PET-MAD-S 1.6 (machine-learned potential) gives Ti₃PdSi₄ (Pm, no. 6) (biaxially strained by +1% in the (001) plane) an average volume per atom of 15.0 Å³/atom.
DFT (PBEsol) predicts that Ni3Al4 (C2/m) (-2.4% biaxial strain in the (100) plane) has a N(E) within ~0.2 eV of EF of 0.460 states/eV per atom, an elastic strain energy of 6.966 meV/atom and an average in-plane normal stress (+ tensile, − compressive) of -3.789 GPa.
SevenNet-0 (machine-learned potential) gives H₂TaNbO₆ (R32, no. 155) (remark: without LO-TO splitting) a highest-frequency Γ mode without LO–TO splitting of 1500 cm-1.
DFT (PBE) predicts that AgIn (P3̄m1, no. 164) (biaxially strained by +1% in the (0001) plane) has an average volume per atom of 22.3 Å³/atom.
DFT (PBEsol) gives B2 NbRu (Pm3̄m, no. 221) a N(E) within ~0.2 eV of EF of 1.499 states/eV per atom and a mean Fermi velocity ⟨vF⟩ of 3.252 10⁵ m/s.
DFT (PBE) predicts that Co₂GaSn (P4/mmm, no. 123) has a cell parameter a of 3.034 Å, a length of lattice vector c of 6.040 Å, a ρ of 9.150 g/cm3, a mean nearest-neighbour distance of 2.593 Å, a shortest Sn nearest-neighbour distance of 2.689 Å and a longest Sn bond length in the first coordination shell of 3.034 Å.
rigid-ion Morse (force field) gives Mg₄SnGeSi₂O₁₂ (P1, no. 1) (biaxially strained by +1% in the (100) plane) (remark: doubtful: it relaxed to a cell whose proportions differ from the given one's by over 8%) an average volume per atom of 12.6 Å³/atom.
DFT (PBE) gives HfN (P63/mmc) a heat of formation of -1.65 eV/atom. Experiment gives HfN (B1, Fm-3m) a formation enthalpy of -88.2 kcal/mol (298 K).
DFT (PBE) predicts that LaIn₂N₃ (P3̄m1, no. 164) has a GH of 55.96 GPa, a VRH-averaged elastic modulus E of 147.6 GPa, an elastic tensor component C11 of 226.2 GPa, an elastic tensor component C12 of 98.27 GPa and an elastic tensor component C13 of 81.95 GPa.
DFT (PBE) gives Pb3SnS2Se2 (Pmmm) a GH of 28.74 GPa, a VRH-averaged elastic modulus E of 72.31 GPa, a ν (Hill average) of 0.258, a longitudinal sound velocity vl (polycrystalline) of 3.522 km s⁻¹, an isotropic aggregate VS of 2.012 km s⁻¹ and a ΘD (elastic) of 218.8 K.
AM05 predicts that TiMoCN (P3m1, no. 156) (uniaxial strain ε = -1% along [11̄00]) has a N(E) within ~0.2 eV of EF of 0.360 states/eV per atom, an elastic strain energy of 1.544 meV/atom and a σ_uniaxial (tensile > 0) of -4.980 GPa.
DFT (PBE) gives PtCdAl2 (P-3m1) (on the lattice of PtZnAl2) a N(E) within ~0.2 eV of EF of 0.457 states/eV per atom and a mean Fermi velocity ⟨vF⟩ of 7.923 10⁵ m/s.
WC predicts that CoPd3GeSi3 (Pm) has a N(E) within ~0.2 eV of EF of 0.289 states/eV per atom.
hybrid DFT (HSE06) predicts that ZrSi₂O₆ (C2, no. 5) has a calculated direct gap Eg,dir of 7.049 eV.
Stillinger-Weber (force field) gives CdZnSSe (P3m1, no. 156) an average volume per atom of 23.8 Å³/atom.
DFT (PBEsol) predicts that beta-niobium subnitride (biaxially strained by -1.2% in the (0001) plane) has a cell parameter a of 5.200 Å, a length of lattice vector c of 4.998 Å, a ρ of 8.505 g/cm3, a mean nearest-neighbour distance of 2.136 Å, a shortest N nearest-neighbour distance of 2.134 Å and a longest N bond length in the first coordination shell of 2.140 Å. Experiment gives unstrained Nb2N (β, P-31m) a = 5.267, c = 4.988 Å. Experiment gives unstrained Nb2N (β, hexagonal close-packed, P63/mmc) a density of 8.32 g/cm³.